Calculated properties

Compound & Case & Method & Remark & Result \\
\hline
amorphous In-Ga-Zn oxide (In:Ga:Zn = 5:1:6) & metal with a share of the trapped electrons at interstitial H (charge -1; with two electrons trapped on metals) & HSE06 on r2SCAN geometries & such values missed their lab check; a learned potential made the glass; most sites may ionize in a larger cell; some sites aren't minima in HSE06; most sites include a lasting rearrangement of the glass; most sites are probably less stable than at charge +1 & size of the quadrupole coupling C_Q of ⁶⁷Zn (mean over 12 sites where that is Zn) 17.9 MHz; size of the quadrupole coupling C_Q of ⁶⁷Zn (lowest of 12 sites where that is Zn) 10.4 MHz; size of the quadrupole coupling C_Q of ⁶⁷Zn (highest of 12 sites where that is Zn) 24.2 MHz; scatter (1σ) of the size of the quadrupole coupling C_Q of ⁶⁷Zn (over 12 sites where that is Zn) 4.5 MHz \\
a-InZnO (In:Zn = 1:1) & metal with a share of the trapped electrons at an O vacancy holding one H (charge -1; with two electrons trapped on metals) & HSE06 on r2SCAN geometries & such values missed their lab check; a learned potential made the glass; most sites may ionize in a larger cell; most sites are probably less stable than at charge +1 & size of the quadrupole coupling C_Q of ⁶⁷Zn (mean over 7 sites where that is Zn) 21.1 MHz; size of the quadrupole coupling C_Q of ⁶⁷Zn (lowest of 7 sites where that is Zn) 9.5 MHz; size of the quadrupole coupling C_Q of ⁶⁷Zn (highest of 7 sites where that is Zn) 43.2 MHz; scatter (1σ) of the size of the quadrupole coupling C_Q of ⁶⁷Zn (over 7 sites where that is Zn) 10.9 MHz \\
a-GaZnO (Ga:Zn = 1:5) & metal with a share of the trapped electrons at an O vacancy holding one H (charge -1; with two electrons trapped on metals) & HSE06 on r2SCAN geometries & such values missed their lab check; a learned potential made the glass; some sites may ionize in a larger cell; some sites aren't minima in HSE06; most sites are probably less stable than at charge +1 & size of the quadrupole coupling C_Q of ⁶⁷Zn (mean over 31 sites where that is Zn) 24.3 MHz; size of the quadrupole coupling C_Q of ⁶⁷Zn (lowest of 31 sites where that is Zn) 10.1 MHz; size of the quadrupole coupling C_Q of ⁶⁷Zn (highest of 31 sites where that is Zn) 53.2 MHz; scatter (1σ) of the size of the quadrupole coupling C_Q of ⁶⁷Zn (over 31 sites where that is Zn) 11.1 MHz; size of the quadrupole coupling C_Q of ⁶⁷Zn (mean over the 3 sites where it's bonded to 2 O) 43.2 MHz; size of the quadrupole coupling C_Q of ⁶⁷Zn (mean over the 6 sites where it's bonded to 2 O and 1 H) 28.5 MHz \\
amorphous In-Ga-Zn oxide (In:Ga:Zn = 1:1:2) & metal with a share of the trapped electrons at interstitial H (charge -1; with two electrons trapped on metals) & HSE06 on r2SCAN geometries & such values missed their lab check; a learned potential made the glass; some sites may ionize in a larger cell; most sites include a lasting rearrangement of the glass; most sites are probably less stable than at charge +1 & size of the quadrupole coupling C_Q of ⁶⁷Zn (mean over 11 sites where that is Zn) 22.6 MHz; size of the quadrupole coupling C_Q of ⁶⁷Zn (lowest of 11 sites where that is Zn) 12.4 MHz; size of the quadrupole coupling C_Q of ⁶⁷Zn (highest of 11 sites where that is Zn) 31.3 MHz; scatter (1σ) of the size of the quadrupole coupling C_Q of ⁶⁷Zn (over 11 sites where that is Zn) 6.4 MHz \\